Task: estimate the DFT-HSE06 result for silicon-site lead in Y$_{2}$Pt$_{4}$Ga$_{3}$Si (space group P$\bar{4}$m2) (1 in 4).
Answer: substitutional energy 1.76 eV

Task: estimate the DFT-r2SCAN result for V3Ag2 (space group Fmmm).
Answer: a 4.288 Å, b-axis lattice constant 4.282 Å, cell length c 16.24 Å, density 8.209 g/cm³, ⟨d$_{NN}$⟩ 2.627 Å and mean bond length at the Ag site for 14-fold coordination 2.963 Å

Task: estimate the r2SCAN+SOC result for Zr2Ti3Ir (space group R-3m).
Answer: density of states within about 0.4 eV of the Fermi energy 1.086 states/eV per atom

Q: What does MACE-MPA-0 (machine-learned potential) give for a neutral O vacancy in LaTiO3 (space group R-3c) (30-atom cell, from the pure elements)?
A: The formation energy is 5.72 eV.

Task: estimate the v2-sregTM result for Cl_S (site 2 of 3) in La3AgSnS7 (space group P6_3) (1 in every 14 substituted).
Answer: net μ$_{spin}$ per cell 1.002 Bohr magnetons and largest atomic spin magnetic moment 0.269 Bohr magnetons

Q: What does r2SCAN+D3(BJ) give for sulfur-site phosphorus (site 1 of 4) in ordered GaTe$_{0.125}$Se$_{0.375}$S$_{0.5}$ (space group Pm) (1 in 8)?
A: The a is 6.450 Å, the b-axis lattice constant is 3.734 Å, the cell length c is 15.60 Å, the ⟨d⟩ from the doped site to its 3 NNs is 2.322 Å and the atomic volume change ΔΩ/Ω$_{0}$ is -1.064 %.

Q: What does rMS-RPBEl give for MgGeN2 (space group I-42d) (remark: doubtful: it includes the strain energy of another functional's geometry)?
A: The E$_{form}$ is -0.46 eV/atom.

Q: What does BLYP give for Mg2AgInSe4 (space group Cm) (remark: doubtful: the gap is so narrow that the bands may be inverted)?
A: The electron effective mass is 0.10 m_e.

Task: estimate the optB88-vdW result for zinc-site magnesium (next to 4 Au, 4 Ir and 6 Zn) in Ir$_{2}$AuZn$_{3}$ (space group P4/mmm) (1 in 12).
Answer: density of states within about 0.4 eV of the Fermi energy 0.350 states/eV per atom

Task: estimate the DFT-HSE06 result for the (001) surface of Ti2Ga (space group Cmcm) (6.8 Å film).
Answer: density of states within about 0.2 eV of the Fermi energy 0.934 states/eV per atom

Task: estimate the SOGGA11 result for a neutral Ca vacancy in Ca2Cu4Zn3Al (space group P-4m2) (30-atom cell, from the pure elements) (remark: doubtful: it includes the strain energy of another functional's geometry).
Answer: formation energy 2.70 eV

Task: estimate the DFT-HSE06 result for I substituting for S (site 3 of 3) in a sheet of Zr4S7Se (1 in 21) (remark: doubtful: the k-mesh, or the interpolation on it, may be too coarse).
Answer: E$_{vac}$ − E$_{F}$ 5.16 eV